Calculated properties

Calculations on an Al atom (in C4H10AlO; bonded to O and C, and to Si of the surface) of the adsorbed product of the step Si-H* + AlMe2(OiPr) → Si-AlMe(OiPr)* + CH4 on Si<sub>0.5</sub>Ge<sub>0.5</sub>(100)-(2×1) with the dangling bond of every dimer atom saturated by one H (surface concentration Γ = 0.82 nm⁻²) with r2SCAN on r2SCAN+rVV10 geometries (remark: one random arrangement of the alloy; the product may have lower forms) yield a net Bader charge of the aluminum atom in the ground state of 2.17 e, a q<sub>Bader</sub>(Al) with the core hole (hole charge included) of 1.52 e and a gain in QTAIM electron population of the adsorbate due to the core hole (exaggerates the charge transfer) of 1.19.
Calculations on a surface Al atom (bonded to 3 N, and to P of the adsorbate; 1.7 Å below the adsorbate-free surface's top heavy atom) beside intact adsorbed PH3 on AlN(0001), with three F for every four top Al atoms (coverage 1.00 per nm²) with r2SCAN on r2SCAN+rVV10 geometries (remark: the slab has an unscreened polarization field; a bond of the surface opens) yield a net Bader charge of the aluminum atom in the ground state of 2.36 e and a q<sub>Bader</sub>(Al) with the core hole (hole charge included) of 2.44 e.
With r2SCAN on r2SCAN+rVV10 geometries, we obtain for a surface Al atom (bonded to F and 3 O, and to C of the adsorbate; 1.4 Å below the adsorbate-free surface's top heavy atom) beside intact adsorbed GaEt3 on amorphous Al<sub>2</sub>O<sub>3</sub> with a surface fluorine density of 7.2 nm⁻² (surface concentration Γ = 0.90 nm⁻²) (remark: one small patch, and a learned potential made the glass; the surface is metastable, as it has a lower form; a bond of the surface opens) a net Bader charge of the aluminum atom in the ground state of 2.49 e and a q<sub>Bader</sub>(Al) with the core hole (hole charge included) of 2.78 e.
Calculations on an Al atom (bonded to 3 C, and to O of the surface) of intact adsorbed AlEt3 on β-Si<sub>3</sub>N<sub>4</sub>(0001) slab terminated by 6.0 OH and 6.0 NH per square nanometer of surface (surface concentration Γ = 0.67 nm⁻²) with r2SCAN on r2SCAN+rVV10 geometries (remark: the surface is metastable, as it has a lower form) yield a net Bader charge of the aluminum atom in the ground state of 2.30 e, a q<sub>Bader</sub>(Al) with the core hole (hole charge included) of 2.37 e and a gain in QTAIM electron population of the adsorbate due to the core hole (exaggerates the charge transfer) of 0.13.